Relaxed structures from a DFT study of Cu substituting for Ru at the coincidence interface of RuAl(110) with Ti(0001)

They can include metastable forms and reference structures, such as a clean host or a free molecule. Learned potentials proposed many of the starting structures, and made any amorphous part.

A periodic cell (Al60CuRu59Ti72), relaxed in r2SCAN with the first 38 atoms held:
192
Lattice="8.9482 4.2182 0 -2.9827 12.6547 0 -0.1492 -0.9537 22.2344" pbc="T T T"
Ti 2.856 1.254 19.24
Ti 2.778 13.701 19.25
Ti -0.05 1.439 19.283
Ti -1.22 3.969 19.327
Ti 4.975 8.47 19.323
Ti 6.72 10.925 19.283
Ti 3.974 11.203 19.319
Ti 5.659 13.474 19.33
Ti 6.041 5.853 19.366
Ti 3.259 6.085 19.406
Ti 0.498 6.358 19.377
Ti 2.273 8.807 19.404
Ti -0.477 9.043 19.405
Ti 7.348 3.346 19.546
Ti 4.458 3.516 19.536
Ti 1.592 3.727 19.467
Ti 1.17 11.446 19.471
Ti -1.696 11.624 19.53
Ru 5.856 7.551 21.419
Ru 5.816 11.782 21.43
Ru -0.094 3.385 21.458
Ru 2.894 3.369 21.535
Ru -0.136 7.584 21.454
Ru 2.866 7.565 21.456
Ru -0.166 11.747 21.544
Ru 2.815 11.728 21.479
Ru -0.139 -0.886 21.566
Ru 5.859 3.344 21.566
Al 1.38 1.241 21.705
Al 4.337 1.221 21.696
Al -1.605 5.46 21.748
Al 4.301 13.88 21.736
Al 4.407 5.44 21.793
Al 7.379 5.45 21.752
Al 1.424 5.458 21.792
Al -1.681 9.682 21.786
Al 1.304 9.677 21.804
Al 4.324 9.673 21.759
Ru 0.036 2.195 1.522
Ru 3.004 2.184 1.505
Al 1.527 4.298 1.512
Al 4.506 4.291 1.54
Al 7.476 4.29 1.549
Ru 0.025 6.4 1.54
Al -1.476 8.507 1.487
Al 1.513 8.511 1.507
Al 4.502 8.513 1.499
Al 7.489 8.515 1.492
Ru 5.987 10.617 1.534
Al -1.488 12.73 1.531
Al 1.506 12.725 1.512
Al 4.477 12.723 1.489
Ru 2.988 14.83 1.514
Ru 5.961 14.827 1.541
Ru 3.023 6.408 1.563
Ru 6.011 6.404 1.551
Ru 0 10.615 1.564
Ru 3 10.615 1.552
Ru 0.015 0.069 3.634
Al 1.518 2.182 3.649
Al 4.492 2.177 3.649
Ru 0.029 4.292 3.613
Ru 3.01 4.29 3.63
Ru 5.987 4.286 3.641
Ru 0.019 8.504 3.616
Ru 3.004 8.513 3.625
Ru 5.991 8.513 3.613
Ru 0.005 12.721 3.606
Ru 2.998 12.722 3.618
Ru 5.991 12.718 3.59
Al -1.465 6.396 3.668
Al 1.518 6.401 3.671
Al 4.505 6.402 3.673
Al 7.488 6.4 3.662
Al -1.485 10.612 3.675
Al 1.508 10.614 3.681
Al 4.49 10.616 3.675
Al 4.482 14.83 3.661
Al 1.524 4.291 5.724
Al 4.505 4.286 5.747
Al -1.482 8.506 5.718
Al 1.512 8.518 5.732
Al 4.489 8.521 5.723
Al 7.495 8.511 5.709
Al -1.474 12.721 5.729
Al 1.468 12.725 5.663
Al 4.525 12.725 5.657
Ru 0.025 2.18 5.757
Ru 3.005 2.179 5.755
Al 7.474 4.284 5.751
Ru 0.029 6.404 5.774
Ru 3.008 6.405 5.773
Ru 5.989 6.403 5.765
Ru 0.014 10.611 5.779
Ru 5.987 10.618 5.772
Ru 2.996 10.663 5.821
Ru 3 14.798 5.791
Ru 5.977 14.829 5.768
Al 1.528 2.179 7.842
Al 4.457 2.226 7.845
Ru 0.046 4.29 7.841
Ru 6.014 8.483 7.819
Ru 0.07 12.71 7.845
Cu 2.976 12.734 7.776
Ru 5.907 12.716 7.842
Ru 0.042 0.07 7.875
Ru 3.01 4.313 7.869
Ru 5.994 4.28 7.893
Al -1.477 6.385 7.883
Al 1.517 6.405 7.897
Al 4.503 6.393 7.879
Al 7.497 6.379 7.854
Ru -0.015 8.486 7.861
Ru 2.995 8.509 7.858
Al -1.485 10.603 7.887
Al 1.468 10.556 7.902
Al 4.519 10.56 7.885
Al 4.519 14.878 7.865
Al 4.569 8.474 9.816
Al 7.536 8.474 9.829
Al 4.426 12.701 9.849
Al 1.563 4.284 9.882
Al 4.504 4.289 9.919
Al 7.477 4.266 9.922
Al -1.527 8.483 9.858
Al 1.498 8.481 9.879
Al -1.494 12.707 9.881
Al 1.431 12.709 9.878
Ru 2.995 2.172 10.048
Ru 2.961 14.761 10.031
Ru 0.047 2.181 10.062
Ru 6.03 6.409 10.091
Ru 2.995 10.593 10.15
Ru 5.978 10.581 10.149
Ru 5.939 14.779 10.125
Ru 0.018 6.364 10.189
Ru 3.036 6.445 10.164
Ru -0.003 10.59 10.187
Ti 4.402 2.033 12.084
Ti 1.512 2.203 12.082
Ti 7.575 6.573 12.099
Ti 4.294 14.495 12.127
Ti 4.714 6.77 12.179
Ti 6.37 9.172 12.207
Ti 3.618 9.423 12.183
Ti 5.41 11.876 12.245
Ti 2.648 12.149 12.226
Ti 0.221 4.737 12.271
Ti 1.923 7.019 12.333
Ti -0.809 7.318 12.312
Ti 0.927 9.781 12.323
Ti -1.836 10.035 12.263
Ti -0.155 12.366 12.295
Ti -0.039 -0.105 12.353
Ti 5.998 4.293 12.377
Ti 3.098 4.513 12.361
Ti 2.892 1.311 14.508
Ti 0.056 1.528 14.531
Ti 3.88 11.077 14.544
Ti 5.549 13.471 14.526
Ti 2.746 13.727 14.49
Ti 7.391 3.379 14.636
Ti 4.53 3.6 14.642
Ti 1.678 3.823 14.615
Ti -1.147 4.037 14.578
Ti 6.181 5.949 14.562
Ti 3.371 6.152 14.625
Ti 0.548 6.366 14.645
Ti 5 8.477 14.578
Ti 2.216 8.715 14.62
Ti -0.589 8.968 14.587
Ti 6.685 10.832 14.589
Ti 1.095 11.367 14.621
Ti -1.696 11.595 14.634
Ti 4.336 1.962 16.975
Ti 1.472 2.187 16.987
Ti 7.588 6.617 16.989
Ti 4.802 6.868 17.02
Ti -0.786 7.393 17.02
Ti 6.474 9.254 17.015
Ti 3.68 9.511 16.994
Ti 0.886 9.744 17.04
Ti -1.915 9.954 17.034
Ti 5.332 11.852 16.974
Ti 2.521 12.058 17.012
Ti 4.207 14.401 16.999
Ti -0.131 -0.186 17.095
Ti 5.977 4.26 17.113
Ti 3.146 4.497 17.119
Ti 0.338 4.763 17.076
Ti 2.01 7.135 17.068
Ti -0.292 12.261 17.067

A periodic cell (Al60CuRu59Ti72), relaxed in r2SCAN with the first 38 atoms held:
192
Lattice="8.9482 4.2182 0 -2.9827 12.6547 0 -0.1492 -0.9537 22.2344" pbc="T T T"
Ti 2.856 1.254 19.24
Ti 2.778 13.701 19.25
Ti -0.05 1.439 19.283
Ti -1.22 3.969 19.327
Ti 4.975 8.47 19.323
Ti 6.72 10.925 19.283
Ti 3.974 11.203 19.319
Ti 5.659 13.474 19.33
Ti 6.041 5.853 19.366
Ti 3.259 6.085 19.406
Ti 0.498 6.358 19.377
Ti 2.273 8.807 19.404
Ti -0.477 9.043 19.405
Ti 7.348 3.346 19.546
Ti 4.458 3.516 19.536
Ti 1.592 3.727 19.467
Ti 1.17 11.446 19.471
Ti -1.696 11.624 19.53
Ru 5.856 7.551 21.419
Ru 5.816 11.782 21.43
Ru -0.094 3.385 21.458
Ru 2.894 3.369 21.535
Ru -0.136 7.584 21.454
Ru 2.866 7.565 21.456
Ru -0.166 11.747 21.544
Ru 2.815 11.728 21.479
Ru -0.139 -0.886 21.566
Ru 5.859 3.344 21.566
Al 1.38 1.241 21.705
Al 4.337 1.221 21.696
Al -1.605 5.46 21.748
Al 4.301 13.88 21.736
Al 4.407 5.44 21.793
Al 7.379 5.45 21.752
Al 1.424 5.458 21.792
Al -1.681 9.682 21.786
Al 1.304 9.677 21.804
Al 4.324 9.673 21.759
Ru 0.038 2.196 1.521
Ru 3.005 2.183 1.504
Al 1.528 4.298 1.509
Al 4.502 4.291 1.533
Al 7.486 4.293 1.537
Ru 0.025 6.405 1.541
Ru 6.01 6.409 1.548
Al -1.482 8.51 1.497
Al 1.514 8.513 1.508
Al 4.503 8.515 1.499
Al 7.484 8.519 1.48
Ru 5.987 10.622 1.532
Al -1.478 12.731 1.543
Al 1.501 12.725 1.52
Al 4.478 12.723 1.493
Ru 2.989 14.828 1.515
Ru 5.962 14.828 1.541
Ru 3.023 6.407 1.56
Ru 0 10.62 1.566
Ru 3 10.614 1.555
Ru 0.019 0.071 3.634
Ru 0.015 4.298 3.593
Ru 3.009 4.292 3.627
Ru 5.999 4.29 3.613
Ru 0.019 8.507 3.616
Ru 3.008 8.508 3.625
Ru 5.993 8.516 3.612
Ru 0.016 12.729 3.636
Ru 2.998 12.724 3.621
Ru 5.979 12.724 3.61
Al 1.519 2.186 3.651
Al 4.489 2.183 3.651
Al -1.47 6.405 3.667
Al 1.52 6.402 3.674
Al 4.505 6.402 3.677
Al 7.49 6.403 3.661
Al -1.483 10.617 3.674
Al 1.506 10.616 3.676
Al 4.495 10.616 3.67
Al 4.485 14.833 3.66
Al 1.482 4.296 5.661
Al 4.538 4.295 5.682
Al 7.463 4.294 5.741
Al -1.475 8.512 5.718
Al 1.518 8.506 5.726
Al 4.506 8.507 5.725
Al 7.502 8.516 5.715
Al -1.485 12.732 5.739
Al 1.498 12.733 5.724
Al 4.493 12.729 5.716
Ru 0.025 2.187 5.756
Ru 3.001 2.225 5.79
Ru 0.029 6.408 5.773
Ru 3.01 6.361 5.813
Ru 5.993 6.406 5.764
Ru 0.014 10.616 5.777
Ru 3.002 10.617 5.775
Ru 5.991 10.623 5.773
Ru 2.997 14.84 5.759
Ru 5.979 14.837 5.77
Al 1.475 2.125 7.84
Al 4.517 2.136 7.846
Cu 3.022 4.296 7.819
Al 7.49 6.404 7.846
Ru 3.018 8.513 7.846
Ru 6.044 8.532 7.834
Ru 2.993 12.707 7.829
Ru 5.982 12.73 7.845
Ru -0.03 0.051 7.877
Ru 0.134 4.304 7.853
Ru 5.906 4.295 7.89
Al -1.438 6.413 7.888
Al 1.5 6.463 7.892
Al 4.544 6.46 7.873
Ru 0.01 8.535 7.854
Al -1.495 10.626 7.894
Al 1.503 10.62 7.894
Al 4.509 10.615 7.886
Ru -0.008 12.725 7.85
Al 4.468 14.83 7.87
Al 4.564 8.515 9.825
Al 7.574 8.507 9.831
Al 1.455 12.746 9.832
Al 4.437 12.725 9.832
Al 1.567 4.315 9.923
Al 7.447 4.292 9.921
Al -1.49 8.507 9.875
Al 1.53 8.523 9.855
Al -1.523 12.736 9.871
Ru 0.045 2.198 10.05
Ru 2.992 2.228 10.009
Al 4.524 4.319 9.977
Ru 3.05 6.441 10.107
Ru 6.032 6.449 10.075
Ru 2.96 14.815 10.074
Ru 0.062 6.411 10.169
Ru -0.002 10.64 10.206
Ru 2.997 10.616 10.172
Ru 6.007 10.596 10.167
Ru 5.945 14.797 10.159
Ti 4.391 2.028 12.077
Ti 1.512 2.19 12.076
Ti 7.575 6.571 12.098
Ti 4.287 14.481 12.148
Ti 4.71 6.752 12.156
Ti 6.367 9.154 12.208
Ti 3.644 9.449 12.241
Ti 5.404 11.87 12.238
Ti 2.632 12.137 12.214
Ti -0.038 -0.11 12.338
Ti 0.222 4.723 12.31
Ti 1.922 6.998 12.265
Ti -0.82 7.285 12.327
Ti 0.927 9.742 12.3
Ti -1.837 10.025 12.286
Ti -0.159 12.346 12.259
Ti 6.005 4.291 12.402
Ti 3.094 4.49 12.377
Ti 2.892 1.297 14.496
Ti 0.05 1.521 14.524
Ti 5.554 13.457 14.54
Ti 2.739 13.719 14.502
Ti 7.403 3.374 14.644
Ti 4.533 3.587 14.649
Ti 1.676 3.801 14.628
Ti -1.149 4.036 14.589
Ti 6.173 5.949 14.564
Ti 3.364 6.147 14.604
Ti 0.562 6.359 14.634
Ti 5.005 8.464 14.587
Ti 2.21 8.691 14.609
Ti -0.587 8.96 14.596
Ti 6.674 10.817 14.584
Ti 3.881 11.092 14.56
Ti 1.096 11.344 14.599
Ti -1.697 11.594 14.634
Ti 4.333 1.961 16.979
Ti 1.47 2.178 16.988
Ti 7.587 6.615 16.987
Ti 4.798 6.862 17.018
Ti -0.788 7.387 17.018
Ti 6.472 9.252 17.019
Ti 3.676 9.507 17.002
Ti 0.887 9.74 17.038
Ti -1.915 9.954 17.039
Ti 5.335 11.849 16.976
Ti 2.517 12.057 17.011
Ti 4.205 14.395 17
Ti -0.13 -0.188 17.096
Ti 5.978 4.255 17.118
Ti 3.147 4.497 17.119
Ti 0.337 4.759 17.082
Ti 2.01 7.13 17.06
Ti -0.289 12.256 17.062

A periodic cell (Al60CuRu59Ti72), relaxed in r2SCAN with the first 38 atoms held:
192
Lattice="8.9482 4.2182 0 -2.9827 12.6547 0 -0.1492 -0.9537 22.2344" pbc="T T T"
Ti 2.856 1.254 19.24
Ti 2.778 13.701 19.25
Ti -0.05 1.439 19.283
Ti -1.22 3.969 19.327
Ti 4.975 8.47 19.323
Ti 6.72 10.925 19.283
Ti 3.974 11.203 19.319
Ti 5.659 13.474 19.33
Ti 6.041 5.853 19.366
Ti 3.259 6.085 19.406
Ti 0.498 6.358 19.377
Ti 2.273 8.807 19.404
Ti -0.477 9.043 19.405
Ti 7.348 3.346 19.546
Ti 4.458 3.516 19.536
Ti 1.592 3.727 19.467
Ti 1.17 11.446 19.471
Ti -1.696 11.624 19.53
Ru 5.856 7.551 21.419
Ru 5.816 11.782 21.43
Ru -0.094 3.385 21.458
Ru 2.894 3.369 21.535
Ru -0.136 7.584 21.454
Ru 2.866 7.565 21.456
Ru -0.166 11.747 21.544
Ru 2.815 11.728 21.479
Ru -0.139 -0.886 21.566
Ru 5.859 3.344 21.566
Al 1.38 1.241 21.705
Al 4.337 1.221 21.696
Al -1.605 5.46 21.748
Al 4.301 13.88 21.736
Al 4.407 5.44 21.793
Al 7.379 5.45 21.752
Al 1.424 5.458 21.792
Al -1.681 9.682 21.786
Al 1.304 9.677 21.804
Al 4.324 9.673 21.759
Ru 0.035 2.187 1.522
Ru 3.002 2.177 1.505
Al 1.522 4.291 1.512
Al 4.503 4.285 1.537
Al 7.477 4.285 1.546
Ru 0.023 6.396 1.537
Ru 6.011 6.402 1.546
Al -1.486 8.503 1.496
Al 1.509 8.506 1.502
Al 4.503 8.509 1.494
Al 7.489 8.512 1.491
Ru 5.984 10.613 1.53
Al -1.482 12.724 1.541
Al 1.499 12.72 1.517
Al 4.478 12.718 1.493
Ru 2.987 14.822 1.516
Ru 5.96 14.824 1.542
Ru 3.022 6.398 1.557
Ru -0.003 10.611 1.563
Ru 2.996 10.612 1.551
Ru 0.014 0.06 3.636
Al 1.516 2.17 3.648
Al 4.485 2.168 3.648
Ru 0.024 4.28 3.615
Ru 3.005 4.279 3.627
Ru 5.985 4.277 3.634
Ru 0.015 8.498 3.613
Ru 3.003 8.499 3.615
Ru 5.988 8.503 3.612
Ru 0.012 12.711 3.631
Ru 2.991 12.713 3.619
Ru 5.973 12.712 3.611
Al -1.473 6.39 3.656
Al 1.514 6.39 3.659
Al 4.508 6.391 3.663
Al 7.485 6.39 3.662
Al -1.489 10.603 3.674
Al 1.504 10.603 3.677
Al 4.484 10.605 3.662
Al 4.479 14.823 3.66
Al 1.519 4.279 5.725
Al 4.499 4.275 5.74
Al 7.468 4.277 5.749
Al -1.48 8.492 5.714
Al 1.511 8.494 5.724
Al 4.488 8.496 5.727
Al 7.483 8.498 5.716
Al -1.487 12.709 5.741
Al 1.493 12.708 5.726
Al 4.478 12.712 5.716
Ru 0.02 2.169 5.756
Ru 2.997 2.166 5.758
Ru 0.022 6.39 5.753
Ru 3.013 6.387 5.752
Ru 5.984 6.39 5.763
Ru 0.009 10.596 5.777
Ru 2.995 10.599 5.781
Ru 5.97 10.604 5.753
Ru 2.992 14.82 5.76
Ru 5.973 14.819 5.77
Al 1.506 2.16 7.844
Ru 0.042 4.296 7.849
Al -1.485 6.378 7.819
Al 1.536 6.385 7.828
Ru 5.996 8.49 7.835
Ru 2.975 12.694 7.837
Ru 5.969 12.702 7.83
Ru 0 0.047 7.884
Al 4.48 2.158 7.85
Ru 3.015 4.28 7.868
Ru 5.976 4.277 7.891
Al 4.487 6.387 7.878
Al 7.479 6.38 7.852
Ru 0.009 8.476 7.862
Ru 2.988 8.486 7.87
Al -1.49 10.592 7.889
Al 1.493 10.587 7.906
Al 4.5 10.587 7.896
Ru -0.008 12.691 7.863
Al 4.471 14.815 7.866
Al 7.522 8.447 9.825
Al -1.536 8.496 9.84
Al 4.535 8.484 9.841
Al 4.441 12.702 9.823
Al 1.566 4.237 9.867
Al 4.494 4.278 9.932
Al 7.452 4.269 9.935
Al 1.502 8.507 9.894
Al -1.518 12.693 9.899
Al 1.448 12.693 9.853
Cu 0.036 6.354 9.952
Ru 2.986 2.141 10.056
Ru 0.026 2.182 10.059
Ru 5.99 6.411 10.09
Ru 2.954 14.79 10.073
Ru 5.93 14.784 10.121
Ru 2.95 6.409 10.175
Ru -0.019 10.549 10.201
Ru 3.023 10.607 10.193
Ru 6.094 10.554 10.173
Ti 4.409 2.04 12.081
Ti 1.505 2.224 12.082
Ti 7.571 6.594 12.098
Ti 4.314 14.517 12.112
Ti 4.709 6.762 12.181
Ti 6.389 9.156 12.239
Ti -1.798 10.07 12.235
Ti 5.478 11.91 12.217
Ti 2.701 12.171 12.229
Ti 0.23 4.772 12.259
Ti 1.971 7.073 12.348
Ti -0.738 7.457 12.306
Ti 3.688 9.471 12.273
Ti 0.989 9.82 12.343
Ti -0.136 12.388 12.298
Ti -0.043 -0.082 12.367
Ti 5.993 4.31 12.393
Ti 3.067 4.519 12.362
Ti 2.896 1.339 14.514
Ti 0.062 1.548 14.537
Ti 5.579 13.497 14.514
Ti 2.765 13.756 14.504
Ti 7.399 3.397 14.647
Ti 4.528 3.623 14.648
Ti 1.677 3.85 14.619
Ti -1.12 4.058 14.582
Ti 6.198 5.975 14.561
Ti 3.389 6.163 14.637
Ti 0.55 6.388 14.59
Ti 5.018 8.478 14.608
Ti 2.229 8.742 14.64
Ti -0.566 9.017 14.594
Ti 6.712 10.866 14.554
Ti 3.92 11.122 14.563
Ti 1.131 11.404 14.622
Ti -1.681 11.619 14.636
Ti 4.342 1.97 16.976
Ti 1.472 2.197 16.988
Ti 7.591 6.627 16.991
Ti 4.806 6.873 17.025
Ti -0.775 7.4 17.015
Ti 6.48 9.267 17.016
Ti 3.687 9.52 17.005
Ti -1.914 9.965 17.035
Ti 5.346 11.863 16.971
Ti 2.527 12.069 17.016
Ti 4.213 14.403 16.995
Ti -0.127 -0.176 17.099
Ti 5.979 4.266 17.116
Ti 3.151 4.501 17.124
Ti 0.345 4.779 17.071
Ti 2.009 7.137 17.058
Ti 0.893 9.761 17.051
Ti -0.288 12.268 17.069

A periodic cell (Al60CuRu59Ti72), relaxed in r2SCAN with the first 38 atoms held:
192
Lattice="8.9482 4.2182 0 -2.9827 12.6547 0 -0.1492 -0.9537 22.2344" pbc="T T T"
Ti 2.856 1.254 19.24
Ti 2.778 13.701 19.25
Ti -0.05 1.439 19.283
Ti -1.22 3.969 19.327
Ti 4.975 8.47 19.323
Ti 6.72 10.925 19.283
Ti 3.974 11.203 19.319
Ti 5.659 13.474 19.33
Ti 6.041 5.853 19.366
Ti 3.259 6.085 19.406
Ti 0.498 6.358 19.377
Ti 2.273 8.807 19.404
Ti -0.477 9.043 19.405
Ti 7.348 3.346 19.546
Ti 4.458 3.516 19.536
Ti 1.592 3.727 19.467
Ti 1.17 11.446 19.471
Ti -1.696 11.624 19.53
Ru 5.856 7.551 21.419
Ru 5.816 11.782 21.43
Ru -0.094 3.385 21.458
Ru 2.894 3.369 21.535
Ru -0.136 7.584 21.454
Ru 2.866 7.565 21.456
Ru -0.166 11.747 21.544
Ru 2.815 11.728 21.479
Ru -0.139 -0.886 21.566
Ru 5.859 3.344 21.566
Al 1.38 1.241 21.705
Al 4.337 1.221 21.696
Al -1.605 5.46 21.748
Al 4.301 13.88 21.736
Al 4.407 5.44 21.793
Al 7.379 5.45 21.752
Al 1.424 5.458 21.792
Al -1.681 9.682 21.786
Al 1.304 9.677 21.804
Al 4.324 9.673 21.759
Ru 0.037 2.196 1.521
Ru 3.005 2.183 1.504
Al 1.523 4.297 1.517
Al 4.498 4.291 1.529
Al 7.482 4.293 1.542
Ru 0.026 6.399 1.543
Ru 6.011 6.411 1.548
Al -1.486 8.507 1.501
Al 1.509 8.511 1.503
Al 4.509 8.516 1.494
Al 7.495 8.518 1.495
Ru 5.989 10.623 1.536
Al -1.483 12.73 1.535
Al 1.513 12.726 1.506
Al 4.484 12.724 1.498
Ru 2.991 14.83 1.515
Ru 5.962 14.827 1.541
Ru 3.023 6.406 1.56
Ru 0 10.615 1.564
Ru 3.002 10.616 1.552
Ru 0.019 0.072 3.632
Al 1.521 2.18 3.65
Al 4.493 2.18 3.647
Ru 0.031 4.292 3.626
Ru 3.009 4.293 3.629
Ru 5.977 4.291 3.613
Ru 0.016 8.507 3.615
Ru 3.009 8.51 3.61
Ru 5.998 8.514 3.613
Ru 0.032 12.721 3.603
Ru 3.002 12.722 3.62
Ru 5.98 12.727 3.624
Al -1.466 6.401 3.667
Al 1.516 6.401 3.67
Al 4.508 6.405 3.672
Al 7.494 6.401 3.664
Al -1.487 10.616 3.678
Al 1.51 10.611 3.675
Al 4.499 10.617 3.67
Al 4.487 14.836 3.665
Al 1.531 4.29 5.736
Al 4.513 4.293 5.74
Al 7.438 4.292 5.683
Al -1.476 8.517 5.728
Al 1.517 8.512 5.714
Al 4.503 8.513 5.712
Al 7.499 8.508 5.721
Al -1.437 12.727 5.666
Al 1.493 12.726 5.719
Al 4.489 12.734 5.728
Ru 0.031 2.146 5.791
Ru 3.007 2.183 5.754
Ru 0.031 6.406 5.774
Ru 3.013 6.405 5.77
Ru 5.996 6.404 5.763
Ru 0.015 10.614 5.775
Ru 3.003 10.617 5.774
Ru 5.992 10.624 5.772
Ru 3.001 14.838 5.759
Ru 5.982 14.878 5.811
Cu 0.009 0.073 7.818
Al 1.558 2.24 7.841
Al 4.49 2.181 7.843
Al 7.463 6.451 7.847
Ru 3.009 8.508 7.839
Ru 6.001 8.532 7.827
Ru 2.951 12.705 7.838
Ru 0.058 4.296 7.851
Ru 3.062 4.314 7.878
Ru 6.075 4.291 7.891
Al -1.454 6.398 7.889
Al 1.543 6.393 7.896
Al 4.525 6.409 7.874
Ru 0.035 8.486 7.853
Al -1.451 10.558 7.889
Al 1.487 10.606 7.892
Al 4.486 10.621 7.886
Ru -0.083 12.716 7.854
Ru 5.973 12.725 7.85
Al 4.448 14.777 7.867
Al 4.552 8.503 9.825
Al 7.543 8.489 9.829
Al 1.426 12.727 9.834
Al 4.429 12.711 9.832
Al 1.575 4.285 9.875
Al 4.533 4.295 9.924
Al -1.484 8.479 9.851
Al 1.534 8.495 9.876
Al -1.517 12.707 9.919
Ru 0.039 2.147 10.012
Ru 2.986 2.174 10.049
Al 7.454 4.271 9.979
Ru 6.038 6.434 10.077
Ru 2.968 14.797 10.071
Ru 5.951 14.803 10.095
Ru 0.047 6.368 10.197
Ru 3.055 6.442 10.159
Ru -0.015 10.6 10.179
Ru 2.98 10.617 10.175
Ru 5.991 10.6 10.168
Ti 4.398 2.03 12.094
Ti 1.512 2.193 12.072
Ti 7.575 6.568 12.081
Ti 4.291 14.5 12.131
Ti 4.71 6.759 12.169
Ti 6.369 9.154 12.208
Ti 3.614 9.401 12.228
Ti -1.85 10.037 12.212
Ti 2.641 12.136 12.214
Ti 0.222 4.74 12.276
Ti 1.912 7.009 12.326
Ti -0.833 7.301 12.321
Ti 0.921 9.76 12.311
Ti 5.374 11.819 12.262
Ti -0.152 12.354 12.291
Ti -0.044 -0.1 12.357
Ti 5.987 4.296 12.405
Ti 3.09 4.506 12.358
Ti 2.88 1.302 14.509
Ti 0.052 1.526 14.525
Ti 5.553 13.464 14.513
Ti 2.744 13.718 14.497
Ti 7.384 3.372 14.645
Ti 1.676 3.816 14.615
Ti -1.147 4.032 14.577
Ti 6.182 5.954 14.563
Ti 3.368 6.148 14.615
Ti 0.546 6.361 14.641
Ti 4.999 8.472 14.583
Ti 2.204 8.703 14.627
Ti -0.602 8.968 14.579
Ti 6.68 10.815 14.595
Ti 3.866 11.076 14.565
Ti 1.096 11.359 14.616
Ti -1.702 11.576 14.622
Ti 4.519 3.597 14.654
Ti 4.335 1.958 16.976
Ti 1.469 2.186 16.988
Ti 7.586 6.614 16.988
Ti 4.798 6.863 17.019
Ti -0.786 7.392 17.021
Ti 6.471 9.25 17.017
Ti 3.676 9.508 17.002
Ti 0.881 9.741 17.039
Ti -1.922 9.949 17.024
Ti 5.33 11.852 16.975
Ti 2.514 12.056 17.014
Ti 4.204 14.393 16.997
Ti -0.131 -0.187 17.093
Ti 5.975 4.256 17.118
Ti 3.143 4.495 17.12
Ti 0.334 4.761 17.077
Ti 2.009 7.129 17.07
Ti -0.297 12.256 17.066
